GeO2/Ge(001) interface, Ge atom (bonded to 4 O at 1.71 to 1.85 Å; 2.3 Å from the defect's centre; 3.3 Å into the amorphous GeO2 from the interface) at interstitial H (charge +1; 1.7 Å into the amorphous GeO2 from the interface) in a stack by HSE06 ΔSCF (remark: atoms' shifts narrowly missed their lab check; one small model of the interface; includes this model's interface dipole) → core-level Ge 2p binding-energy shift (relative to the mean line inside the Ge without the defect) 3.21 eV
monoclinic HfO2, complex formed by tungsten substituting for hafnium and an interstitial hydrogen atom, charge 0, spin 1/2, about C1 symmetry, nucleus: Hf with 7 O at 2.04 to 2.25 Å, 3.31 Å from the atom with the most spin by DD-PBE0 on HSE06 geometries → net spin on the atom (in its Voronoi cell) 0.001 electrons
protonolysis reaction NbCl5 + CH3C(O)OH → Nb(CH3C(O)O)Cl4 + HCl in the gas phase by transition-state theory with Eckart tunneling on PBE0-D3(BJ)//ωB97X-D3(BJ) (remark: the same calculation in ωB97M-V missed its lab check on rates; overstated, as the saddle lies below the reactants) → log10 of the rate constant in cm³ molecule⁻¹ s⁻¹ (100 °C, high-pressure limit) -14.8, log10 of the rate constant in cm³ molecule⁻¹ s⁻¹ (200 °C, high-pressure limit) -14.6, log10 of the rate constant in cm³ molecule⁻¹ s⁻¹ (300 °C, high-pressure limit) -14.4, log10 of the rate constant in cm³ molecule⁻¹ s⁻¹ (400 °C, high-pressure limit) -14.3
BiSbTe3 in P2/m, niobium substituting for bismuth, chemically ordered alloy by DD-RSH-CAM (remark: a charge may not be stable; this method missed its lab check) → highest stable charge 2 e, lowest stable charge -1 e
Ge(100)-(2×1), with one OH and one H on each dimer, and every OH on the same side of the row, surface O atom (bonded to Ge, and to Ti of the adsorbate; level with the adsorbate-free surface's top heavy atom) beside the adsorbed product of the step O-H* + TiCl4 → O-TiCl3* + HCl, coverage 0.78 per nm² by PBEsol ΔSCF on r2SCAN+rVV10 geometries (remark: its lab check passed, but had no case like this; the product may have lower forms) → core-level O 1s binding energy (from the vacuum level of the adsorbate-free surface, calibrated to one measured line) 535.86 eV
4H-SiC, complex formed by gallium substituting for silicon and scandium substituting for silicon, 4H polytype, charge -1, spin 1/2, on the hexagonal site of Si and the quasi-cubic site of Si, about Cs symmetry, nucleus: Ga with 4 C at 1.98 to 2.00 Å, part of the defect, 2.0 Å from the atom with the most spin by PBEsol on HSE06 geometries (remark: the isotropic part lacks core polarization) → isotropic ⁶⁹Ga hyperfine coupling a -56.4 MHz, axial ⁶⁹Ga hyperfine coupling b (A∥ = a + 2b) 3.85 MHz
(101) face of α-cristobalite SiO2 carrying 4.9 F per nm² and then 0.6 added HF per nm², recoil ejection of OH from the surface, outward momentum normal to the surface imparted to the entire OH moiety, attached via 1 O–Si bond with its O lying 0.61 Å beneath the topmost atom, 1.63 nm² simulation cell, 0 K by r2SCAN+rVV10 on r2SCAN geometries (remark: not checked against measurements) → frozen-atom removal energy (to take neutral OH far away with every atom frozen) 6.05 eV
amorphous SiCN:H dielectric whose H atomic fraction is 21% (represented by Si46N32C26H28), reaction Si-C + H2 → Si-H + H-C of one molecule with one Si-C bond, one bond of length 1.9 Å, chosen for low product energy, between the attacked Si (bound to 2 N and 2 C) and the departing C (bound to 3 Si, at 110° and 117° to the bond) by PBE0-D3(BJ) on r2SCAN+rVV10 geometries (remark: not checked against measurements; the glass is a bond-switching model; this glass's gap and easiest reactions may be those of defects) → energy of the molecule beside the bond before it reacts (relative to the free gas and the empty glass) 0.65 eV
amorphous gallium zinc oxide with an atomic Ga:Zn ratio of 5:1, Ga atom (bonded to 4 O; 3.53 Å from the defect) at interstitial H (charge +1; as a hydroxyl; nearest metals Ga at 2.5 Å, Ga at 2.6 Å, Ga at 3.1 Å, Ga at 3.4 Å and Ga at 3.5 Å) by HSE06 on r2SCAN geometries (remark: such values missed their lab check; a learned potential made the glass) → quadrupole coupling C_Q of ⁷¹Ga -17.9 MHz
InGaZnO4 (R3m) with Sn on 4% of the Zn sites (4.9×10²⁰ cm⁻³), crystal with Ga and Zn in separate layers, periodic array of neutral dopants, at the undoped r2SCAN lattice by DFT (r2SCAN) (remark: not checked against measurements) → mean linear lattice strain if the cell were freed 0.235 %, lattice strain along c if the cell were freed 0.320 %, lattice strain perpendicular to c if the cell were freed 0.193 %, linear lattice strain per dopant density 4.79 Å³, theoretical change in the band gap from the dopants' lattice strain alone -0.029 eV
monoclinic ZrO2 in P21/c, Ge on Zr's site next to Ge on Zr's site, charge -1, spin 1/2, about C1 symmetry, nucleus: O with 1 Ge at 1.83 Å and 2 Zr at 2.11 to 2.18 Å, 1.83 Å from the atom with the most spin by r2SCAN on HSE06 geometries (remark: this charge is never the stable one) → quadrupole coupling eQVzz/h of ¹⁷O -4.66 MHz, net spin on the atom (in its Voronoi cell) 0.066 electrons
amorphous In-Zn oxide (In:Zn = 5:1), O atom (bonded to 1 In and 3 Zn; 3.23 Å from the defect) at interstitial H (charge +1; as a hydroxyl; nearest metals Zn at 2.4 Å, In at 2.7 Å, In at 2.8 Å, In at 3.0 Å and In at 3.5 Å) by LAK on r2SCAN geometries (remark: such values missed their lab check; a learned potential made the glass) → quadrupole coupling C_Q of ¹⁷O -2.01 MHz